First-principles data

1. an extra K atom in amorphous Ti35Al15N50, relaxed from the largest voids, mean over sites: PBEsol on r2SCAN geometries (remark: the same calculation in r2SCAN missed its lab check; a learned potential made the glass; single hops understate the barrier to diffusion) barrier of the easiest single hop 1.96 eV, solution energy at the easiest hop's saddle (against bulk K) 3.86 eV
2. In interstitial in a-TaB₂, largest-void insertion with ionic relaxation, mean of the per-site values: r²SCAN (remark: this method missed its lab check; a learned potential made the glass; other atoms move most in some hops; single hops understate the barrier to diffusion) barrier of the easiest single hop 2.30 eV, solution energy at the easiest hop's saddle (against bulk In) 6.03 eV
3. an extra Li atom in amorphous Cu50Ta50, relaxed from the largest voids, mean over sites: r²SCAN (remark: this method missed its lab check; a learned potential made the glass; single hops understate the barrier to diffusion) barrier of the easiest single hop 0.92 eV
4. an extra Be atom in amorphous W36Si14N50, relaxed from the largest voids, mean over sites: PBEsol on r2SCAN geometries (remark: the same calculation in r2SCAN missed its lab check; a learned potential made the glass; single hops understate the barrier to diffusion) barrier of the easiest single hop 0.73 eV, solution energy at the easiest hop's saddle (against bulk Be) -0.12 eV
5. an extra Y atom in amorphous Ta39Al14N47, relaxed from the largest voids, mean over sites: PBEsol on r2SCAN geometries (remark: the same calculation in r2SCAN missed its lab check; a learned potential made the glass; other atoms move most in some hops; single hops understate the barrier to diffusion) barrier of the easiest single hop 1.93 eV, solution energy at the easiest hop's saddle (against bulk Y) 1.29 eV